| compound | space group | case | method | remark | shortest F-Ti interatomic distance [angstrom] | shortest F-Ta interatomic distance [angstrom] | shortest F-N interatomic distance [angstrom] | F–vacancy distance (vacancy on the nearest ideal N site) [angstrom] | F jump distance [angstrom] |
|---|---|---|---|---|---|---|---|---|---|
| N<sub>2</sub>TaTi | I4<sub>1</sub>/amd | F<sub>i</sub> migration, at the highest saddle for diffusion in three dimensions, F next to 1 Ti and 1 Ta and 2 N, host N displaced off the lattice sites | DFT (r2SCAN) | the real crystal is probably full of vacancies, unlike this ideal one | 1.85 | 1.98 | 2.02 | 1.28 | 2.19 |